Computed values

B3LYP-D4/C-PCM gives the first transition state in the aqueous cleavage of the In-O bond of In(OH)2(H2O)-OSn(OH)3 (a cluster model of an oxide of In, Ga, Zn or Sn, such as IGZO or ITO) by F⁻ (3 further explicit waters, etchant at 1 mol/L, a path on which the metal first binds the new group; at this point: In-F forms) an indium–oxygen separation along the bond to the leaving group of 2.148 Å, an imaginary frequency (absolute value) of 65 cm^-1, a length of the forming In–F bond of 3.063 Å and a forming bond–leaving group bond angle of 74 °. RPBE//rev-vdW-DF2 gives the reaction Co(iPr-dad)* → Co* + iPr-dad* on Si-terminated CoSi2(111) (iPr-dad: 1,4-diisopropyl-1,4-diazabutadiene) (remark: the saddle has no imaginary mode on a rigid slab; the surface itself rearranges; a much lower path may exist; DFT didn't follow the whole path) a reaction barrier measured from the adsorbed reactant of 1.31 eV. CCSD(T)//ωB97X-D3(BJ) gives gaseous SeMe(NHMe) (name: methyl(methylamido)selenium) (remark: not checked against measurements) a vertical ionization energy of 8.54 eV and an adiabatic ionisation energy of 7.61 eV. r²SCAN gives an In atom (bonded to 5 O; 2.16 Å from the defect) at an O vacancy holding one H (charge -1; as H on metal; the missing O was bonded to 3 In; nearest metals In at 1.9 Å, In at 2.2 Å, In at 2.4 Å, In at 2.5 Å and Ga at 3.6 Å) in amorphous phase of In-Ga-Zn-O with 5:1:6 cation stoichiometry (remark: such values missed their lab check, which had only other elements; a learned potential made the glass; it may ionize in a larger cell; metals trap two of the electrons, and in HSE06 such forms are almost never as stable as charge +1; includes a lasting rearrangement of the glass) a C_Q(¹¹⁵In) of -203 MHz and an electric field gradient asymmetry parameter of 0.30. DFT-LDA gives La-W co-doped m-HfO2 (P21/c), 12.5 cat% La and 6.25 cat% W (stress-free, one quasi-random Hf26La4W2O64 cell) (remark: not checked against measurements; the monoclinic phase is strongly distorted) an orientationally averaged ε∞ of 5.10. optB86b-vdW predicts that an antiparallel bilayer of WS2 in AbA BaB stacking (sites lettered from the bottom, anions in capitals) (remark: not checked against measurements) has a calculated bandgap of 1.43 eV. B2GP-PLYP-D3(BJ)//ωB97X-D3(BJ) gives the ionizing electron–Rh(CO)3(NO) collision in the gas phase that yields the Rh(CO)2(NO) cation, a neutral CO fragment and 2 free electrons (remark: not checked against measurements; the double hybrid and the other functionals disagree) a thermochemical onset at 0 K of 10.33 eV. r²SCAN predicts that an O atom (neighbours In at 2.08 Å (which has 5 O), In at 2.12 Å (5 O), In at 2.17 Å (6 O); 2.54 Å from the defect) at an O vacancy holding two H (charge 0; as two H on metals; the missing O was bonded to 1 In, 1 Ga and 2 Zn; nearest metals Ga at 1.9 Å, Zn at 2.2 Å, In at 2.4 Å, Zn at 2.5 Å and Ga at 3.5 Å) in amorphous InGaZnO4 (cooled at 3 K/ps) (remark: such values missed their lab check; a learned potential made the glass) has a ¹⁷O quadrupolar coupling constant C_Q of 5.56 MHz and an electric field gradient asymmetry parameter of 0.18. r²SCAN+rVV10 gives one Sr atom on free-standing monolayer h-BN with a four-atom hole (one B and its three neighbours) (at the transition state for passing through) an absolute out-of-plane displacement from the sheet mid-plane of 0.00 Å, a q_Bader(Sr) of 1.32 e, a m_Hirshfeld(Sr) of 0.34 μB, a net spin moment of 2 μB, a closest Sr–B distance of 2.45 Å and a closest Sr–N distance of 2.63 Å. transition-state theory on r²SCAN+rVV10 gives the reaction Hf(NMe2)4 → C8H23HfN4* + H* (by C-H scission; Hf(NMe2)4 = tetrakis(dimethylamido)hafnium) at a full inhibitor layer of butanoic acid (bound by nPrCOOH → C4H7O2* + ½ H2; 6.3 per nm²) on Ru (0001), bare (1.57 nm² cell, gas at 10 Pa) (remark: not checked against measurements; from a constrained structure, not a true saddle; the inhibitors move aside, over an unknown barrier; with estimated vibrations) an Arrhenius parameter Ea for the rate constant from the adsorbed state at 250 °C of 7.05 eV, a log10 of the attempt frequency for reaction from the adsorbed state in s⁻¹ at 250 °C of 8.6, a lg(k/s⁻¹) for the reaction starting from the adsorbed state, 250 °C of -59.3 and a log10 of the reactive uptake coefficient at 250 °C of -74.0. GGA-PBEsol gives perovskite SrTiO3 with 1 Zr for Ti in 4 formula units ((111) film at -2% biaxial strain, space group P1, pseudocubic axes a ≤ b ≤ c, single domain at 0 K and fixed strain) (remark: the same calculation in r2SCAN+rVV10 missed its lab check; a very soft mode makes the permittivity uncertain normal to the film; for one orientation of the dopants; the cell is polar, so this may be a frozen ferroelectric's response; omits the quantum motion that keeps real SrTiO3 non-polar) a smallest principal component of the static permittivity tensor of 54.1, an intermediate principal static dielectric constant of 189 and a largest principal static dielectric constant of 472. rev-vdW-DF2 on r²SCAN+rVV10 geometries predicts that one Ar atom in amorphous Si30B8O72 (borosilicate glass, 4 B : 15 Si) (at one cell's lowest site, centred 3.22 Å from the nearest atom of the undisturbed glass, closest contact Ar to O 3.27 Å) (remark: not checked against measurements; the glass is a bond-switching model) has a solution energy E_sol (gas-phase reference, negative = bound) of -0.24 eV. BEEF-vdW on rescaled rev-vdW-DF2 geometries gives Mg in place of one Si atom 3.1 Å below the Ni-terminated δ-Ni2Si(100) surface (axes b < a < c) (remark: the same calculation in rev-vdW-DF2 missed its lab check on pure metals; the clean slab may be magnetic) a substitutional formation energy E_form (Mg supplied by solid magnesium, Si removed to solid silicon) of 1.40 eV. DD-r²SCAN gives a tungsten interstitial defect in wurtzite gallium(III) nitride (space group P63mc, no. 186) (net spin 1 μB at charge +3 and 2 μB at charge +2, in a metastable form at charge +2) (remark: such values missed their lab check) a lattice relaxation energy in charge state +3, starting from the relaxed structure of charge state +2 of 0.77 eV, a Huang–Rhys factor S for relaxation in charge state +3 from the geometry of charge state +2 of 36, a ħΩ (charge +3, +3/+2 configuration coordinate) of 18 meV, a lattice relaxation energy in charge state +2, starting from the relaxed structure of charge state +3 of 0.62 eV, a Huang–Rhys factor S for relaxation in charge state +2 from the geometry of charge state +3 of 31 and a ħΩ (charge +2, +3/+2 configuration coordinate) of 16 meV. r²SCAN gives a Zn atom (bonded to 4 O; 3.50 Å from the defect) at interstitial H (charge -1; as H on metal; nearest metals Zn at 1.7 Å, Zn at 1.7 Å, In at 2.8 Å, Ga at 3.0 Å and Zn at 3.4 Å) in amorphous phase of In-Ga-Zn-O with 1:1:4 cation stoichiometry (remark: such values missed their lab check; a learned potential made the glass; usually not the lowest form at this charge; the sign means little, as η is near 1) a ⁶⁷Zn quadrupolar coupling constant C_Q of 21.5 MHz and an electric field gradient asymmetry parameter of 0.97. HSE gives Ga-substituted wurtzite AlN (8.33% cation-site substitution) (stress-free, one quasi-random Al44Ga4N48 cell, single domain) (remark: not checked against measurements) an e33 piezoelectric coefficient of 1.44 C m⁻², an e31 piezoelectric coefficient of -0.59 C m⁻², an e15 piezoelectric coefficient of -0.33 C m⁻² and a piezoelectric stress constant e31,f of a clamped thin film of -0.99 C m⁻².